LuO6RuSr2 (P4/mmm) by vdW-DF2 (remark: not the ground state) → computed energy band gap 0.00 eV
Cd6S2Se5Zn (R3m), under biaxial strain of -1.2% in the (0001) plane by r²SCAN → strain component in the direction normal to (0001) 1.041 %
In4Al3Sb2As5 (R3m), -2.4% biaxial strain in the (10-10) plane, other dimensions held by PET-OMat-S (machine-learned potential) → strain energy 13.35 meV/atom, avg. in-plane stress (+ = tension) -3.235 GPa
GeO8SiZn4 (C2/m) by GGA-PBEsol → electron effective mass 0.26 mₑ